{"compound": "one added water molecule (whole or as two hydroxyls) in amorphous In-Zn oxide (In:Zn = 2:1)", "system": "at a site beside a void where it rests at charge 0 as two hydroxyls, with O bonded to Zn at 1.94 Å, In at 2.18 Å, Zn at 2.23 Å, and O bonded to Zn at 2.20 Å, In at 2.20 Å, In at 2.21 Å, Fermi level at the conduction band minimum, against water vapour", "method": "HSE06", "remark": "a learned potential made the glass; not checked against measurements, and a related check on crystals missed; without dispersion; one site in one model", "formation energy in charge state 0 [eV]": -0.48}
{"compound": "monoclinic hafnia", "system": "aluminum substitutional on hafnium (AlHf), charge +1, no free-carrier scattering, 1e20 defects/cm³, averaged over directions", "method": "HSE06 (partly with r2SCAN force constants) + T-matrix and Boltzmann transport", "remark": "the same calculation in r2SCAN missed its lab check on dopants that give free carriers; the defect's scattering is probably a little low; the host's anharmonic force constants fit less well than usual; rough, as a distortion around the defect is nearly unstable", "reduction in lattice thermal conductivity at 300 K [%]": 29, "added lattice thermal resistivity Δ(1/κ_L) at 300 K [m K/kW]": 32}